PBEsol+U gives Zn₂CdHg₃Te₆ (No. 8) (remark: doubtful: it includes the strain energy of another functional's geometry) an enthalpy of mixing ΔH_mix from the Cm end members ZnHgTe₂ and CdHgTe₂ of 6.621 meV/atom.

DFT (LDA) predicts that a substitutional Cl impurity at the S site (Cl_S) in Zr₂N₂S (No. 12) (1-in-7 doping, with +2.4% equibiaxial strain parallel to (112̄0)) (remark: doubtful: it includes the strain energy of another functional's geometry) has a substitution energy of 0.02 eV.

DFT-PBEsol predicts that neutral Sb on the Se site (Sb_Se) in Sb₃AsSe₃ (No. 160) (simulation box of 28 atoms) has an average outward breathing displacement of the defect's nearest neighbours of 0.094 Å and a maximum change in position of a host atom of 0.302 Å.

LAK predicts that the (1 1 0) face of aluminium nitride (AlN) (No. 216) (film thickness 12.4 Å) has a CBM depth below vacuum of 2.60 eV. Measurements on AlN (P63mc) find an electron affinity of 1.9 eV.

MACE-MPA-0 (machine-learned potential) predicts that SrCaRu2O6 (I-42m) (remark: doubtful: the cell and its end members may not have kept one structure) has an enthalpy of mixing ΔH_mix from the I4/mcm end members SrRuO₃ and CaRuO₃ of -0.203 meV/atom.

PBE+D3 gives a sheet of As (Cmce) (2 layers) an ionization potential of 4.44 eV.

DFT-r2SCAN gives the (100) surface of MoNi3 (Pmmn) (8.4 Å film) a D(E) averaged from about 0.2 eV below to about 0.2 eV above EF of 0.831 states/eV per atom.

DFT-r2SCAN predicts that a LaPd₂In(101̄0) slab (No. 194) (film thickness 4.0 Å) has a D(E) averaged from about 0.2 eV below to about 0.2 eV above EF of 0.690 states/eV per atom.

r2SCAN+D3(BJ) predicts that a two-dimensional crystal of In₂TeSe (No. 160) (2L) has a hole effective mass (harmonic mean over directions) of 1.598 m_e.

PBE+D3(BJ) predicts that a substitutional As impurity at the Te site (As_Te) (site 2 of 3) in W₄Se₅Te₃ (No. 156) (substitution level 1/9) has a computed largest energy gap near the Fermi level of 0.229 eV and a computed highest occupied to lowest unoccupied eigenvalue gap of 0.000 eV.

PBE+D3(BJ) gives neutral Sn on the S site (Sn_S) (site 1 of 3) in TaSn₂S₆ (No. 164) (simulation box of 36 atoms) a D(E) averaged from about 0.4 eV below to about 0.4 eV above EF of 0.284 states/eV per atom.

DFT-PBE predicts that Fe₂CoNi (No. 47) has a D(E) averaged from about 0.4 eV below to about 0.4 eV above EF of 1.095 states/eV per atom, a spin polarization near the Fermi level of -28.65 % and a largest local magnetic moment (spin contribution) of 2.531 μB.

DFT-HSE06 predicts that Br substituting for Se (next to 3 Ga) in In3GaTe2Se2 (P3m1) (1 in 8) (remark: doubtful) has a total magnetic moment per cell of 0.000 μB and a largest local magnetic moment (spin contribution) of 0.000 μB.

AM05 predicts that the (010) surface of HfTiGe2 (Amm2) (5.7 Å film) has a D(E) averaged from about 0.2 eV below to about 0.2 eV above EF of 0.851 states/eV per atom.

DFT-PBE gives a sheet of TiSSe a CBM depth below vacuum of 5.77 eV.

DFT-r2SCAN gives Sn3SiGe4 (P-43m) a V/N of 26.7 Å3/atom.